According to r2SCAN meta-GGA, Ti8Al4CN3 (P-3m1) (-3% uniaxial strain along [1-100]) has an average volume per atom of 13 Å3/atom.

At the GGA-PBEsol level, La6Mn2InGaS14 (P3) (spins alternating (0001) planes) shows an average volume per atom of 22 Å3/atom.

At the r2SCAN meta-GGA level, cadmium tin selenide (Cd4SnSe5) (R-3m) (on the lattice of Cd4SnS5) shows a theoretical bandgap of 0.0 eV.

At the HSE06 hybrid DFT level, Ag2MgSiO4 (I-4) (remark: doubtful) shows a hole effective mass m_h* harmonically averaged over directions of 2.155 mₑ.

According to PET-OMat-S (machine-learned potential), ZrPtSb (Pnma) has a lowest optical-branch frequency at the BZ center (negative for an imaginary mode) of 46.79 1/cm.

According to HSE06 hybrid DFT, ZnSe (P63mc) (on the lattice of ZnS) has a mean nearest-neighbour (NN) spacing of 2.349 Å and a mean bond length between the Se site and its 4 nearest neighbours of 2.349 Å.

According to TM, MnAg5Al intermetallic (P4/mmm) (remark: doubtful: it includes the strain energy of another functional's geometry) has a ΔH_f of 0.2 eV/atom.

At the GGA-PBEsol level, Ta4Sb2AsP (P-3m1) (on the lattice of Hf4Sb2AsP) shows a DOS near E_F (about ±0.2 eV) of 0.612 states/eV per atom, a shear modulus (VRH average) of 35.49 GPa, a polycrystalline Young's modulus (Hill) of 95.35 GPa, an elastic stiffness c11 of 134.3 GPa, an elastic stiffness c12 of 75.87 GPa and an elastic stiffness c13 of 90.36 GPa.

At the AM05 level, CuNiSn (P-62m) (on the lattice of PdNiSn) shows a theoretical bandgap of 0.0 eV.

According to PBEsol+DMFT, ReNb2S3Se3 (P3m1) has a max. long-lived d moment (PM state) of 0.133 Bohr magnetons, a highest instantaneous on-site magnetic moment of the d electrons of 1.694 Bohr magnetons and a quasiparticle mass enhancement factor m*/m_b of 1.039.

At the HSE06 hybrid DFT level, cadmium chromium fluoride (CdCrF6) (R-3) shows a largest local spin magnetic moment μ_spin of 1.734 Bohr magnetons.

At the GGA-PBEsol level, TiTaNi2Al4 intermetallic (Pmm2) shows a DOS near E_F (about ±0.2 eV) of 0.714 states/eV per atom, a shear modulus (VRH average) of 49.90 GPa, a polycrystalline Young's modulus (Hill) of 134.4 GPa, an isotropic Poisson ratio (VRH) of 0.347, a polycrystalline longitudinal sound velocity of 5.662 km s⁻¹ and a v_t (polycrystal) of 2.740 km s⁻¹.

At the AM05 level, LaMnIn5 intermetallic (P4/mmm) (remark: doubtful: it includes the strain energy of another functional's geometry) shows a ΔH_f of -0.2 eV/atom.

According to DFT-LDA, Gd2S3-type Sc2O3 (Pnma) has a theoretical bandgap of 2.3 eV. In experiments on Sc2O3 (cubic, Ia-3), the band gap is 6.0 eV.

At the r2SCAN meta-GGA level, Sr2Cu2MgO2Se2 (I4/mmm) (at 16 GPa) shows a hole effective mass m_h* harmonically averaged over directions of 0.574 mₑ.

According to r2SCAN meta-GGA, SbSeO (I4/mmm) (on the lattice of BiSeO) has a mean nearest-neighbour (NN) spacing of 2.340 Å and a mean bond length between the Sb site and its 4 nearest neighbours of 2.329 Å.